First-principles data

- In₂AlAs₃ (No. 156): GW (G0W0 from PBE) theoretical smallest direct gap 0.662 eV
- Zr₂PbSiO₈ (No. 119), under uniaxial strain of +0.8% in the [001] direction: DFT-PBE theoretical smallest direct gap 2.179 eV
- InAlN₂O₈ (No. 5): B3LYP theoretical smallest direct gap 5.489 eV
- PbZnSe₂ (No. 8): DFT (LDA) theoretical smallest direct gap 0.977 eV
- Ba₂HfO₄ (No. 139): GW (G0W0 from PBE) theoretical smallest direct gap 4.885 eV
- Ge3SiO8 (C2/m), -0.8% uniaxial strain along [001]: WC theoretical smallest direct gap 2.365 eV
- Na3As-type trisodium antimonide, external pressure of 0.5 GPa: TASK theoretical smallest direct gap 2.263 eV; vs observed: Na3Sb (hexagonal, Na3As type, P63/mmc): band gap 1.1 eV (n-type)
- AsI₃ (arsenous iodide) (No. 148), under uniaxial strain of +1% in the [1-100] direction: LAK theoretical smallest direct gap 2.484 eV
- Zn₄S₃Se (No. 156), under biaxial strain of +0.5% in the (0001) plane: AM05 theoretical smallest direct gap 1.754 eV
- Ge₂SeTe (No. 166): RPBE theoretical smallest direct gap 0.158 eV
- SrPbZr₂O₆ (No. 25), at the lattice parameters of CaPbZr₂O₆: DFT-PBEsol theoretical smallest direct gap 3.632 eV
- YLuO₃ (No. 155): DFT-HSE06 theoretical smallest direct gap 6.071 eV
- Hf₂ZrSiO₈ (No. 25): HSEsol theoretical smallest direct gap 3.225 eV
- InAl3As4 (Pm), on the lattice of GaAl3As4: B3LYP theoretical smallest direct gap 2.583 eV
- GeSn₃O₄ (No. 8), external pressure of 2 GPa: r²SCAN+rVV10 theoretical smallest direct gap 2.103 eV
- Sr₃ZrSn₂O₉ (No. 65): HSE06@PBE theoretical smallest direct gap 4.325 eV
- 1T-stannic sulfide, [1-100], [0001] shear strain component = +1.8%: GW (G0W0 from PBE) theoretical smallest direct gap 2.488 eV; vs observed: unstrained SnS2 (CdI2 type (C6), P-3m1): smallest direct gap 2.88 eV (direct transition, optical absorption)
- Cd₅Hg₃Te₈ (No. 6), under biaxial strain of -1.5% in the (010) plane: r²SCAN+rVV10 theoretical smallest direct gap 0.530 eV
- BiAsS4 (I41/a): DFT-PBEsol theoretical smallest direct gap 0.484 eV
- Ag₂Cu₂OS (No. 35), under uniaxial strain of -1% in the [100] direction: DFT-PBE theoretical smallest direct gap 0.593 eV
- WSiO4 (I41md): r²SCAN+rVV10 theoretical smallest direct gap 0.715 eV
- HfTiZr₂O₈ (No. 121), under biaxial strain of +1.5% in the (001) plane: GW (G0W0 from PBE) theoretical smallest direct gap 5.277 eV
- AgHF₂ (silver hydrogen difluoride) (No. 166): GW (G0W0 from PBE) theoretical smallest direct gap 4.551 eV
- Bi₂Ga₂Al₂S₉ (No. 55): HSE06@PBE theoretical smallest direct gap 2.257 eV